Computed values

Compound & Symmetry & Case & Theory & Remark & Result \\
\hline
Ga2NbTi3N2 & P3m1, trigonal & - & DFT-LDA & doubtful: it includes the strain energy of another functional's geometry & formation energy -1.33 eV/atom \\
Bi6Cd4O13 & Amm2, orthorhombic & - & MS-PBEl & doubtful: it includes the strain energy of another functional's geometry & formation energy -0.98 eV/atom \\
InPdCa2 & P4/mmm, tetragonal & - & GGA-PBEsol & without LO-TO splitting & highest zone-center phonon frequency 213 cm-1 \\
ZnRuGa & Pmmm & - & r²SCAN & - & formation energy -0.22 eV/atom \\
InTi4GeN2 & P-6m2, hexagonal & - & GGA-PBEsol & - & calculated band gap 0.00 eV \\
Ni2AlCo3 & P3m1, trigonal & - & DFT-LDA & - & net magnetic moment 0.85 μB/atom \\
Sn4GePb3 & Pmm2 & - & GGA-PBEsol & - & lowest optical phonon at the zone centre (negative if imaginary) 13.05 cm⁻¹ \\
In2Al5As4P3 & R3m & +1% biaxial strain in the (0001) plane & GFN1-xTB (tight binding) & - & volume 23.0 Å³/atom \\
In2AgIr & Pmmm, orthorhombic & - & PET-MAD-S 1.6 (machine-learned potential) & doubtful: it relaxed to a cell whose proportions differ from the given one's by over 8% & shear modulus (Hill average) 22.59 GPa; Young's modulus (Hill average) 62.98 GPa; Poisson's ratio (Hill average) 0.394; longitudinal speed of sound in a polycrystal 3.271 km/s; transverse speed of sound in a polycrystal 1.369 km/s; elastic Debye temperature 175.1 K \\
Ba2CN2BrCl & Cm, monoclinic & - & r²SCAN & doubtful & hole mass (harmonic mean over directions) 7.126 m_e \\
PbSeS & Pmn2_1, orthorhombic & - & sX-LDA & - & volume 28.6 Å³/atom \\
Rh2Ni & I4/mmm, tetragonal & - & HSE & - & calculated band gap 0.00 eV \\